First-principles data

| Crystal | Space group | Method | Result |
|---|---|---|---|
| ThSbSe | P4/nmm, tetragonal | r2SCAN | volumetric mass density 8.90 g cm⁻³; formation energy with respect to competing phases 35 meV/atom; cohesive energy per atom 5.12 eV atom⁻¹; DOS at E_F 0.44 per eV per atom |
| TiCrBr6 | P-31c, trigonal | r²SCAN+U+rVV10 | compression modulus 18 GPa |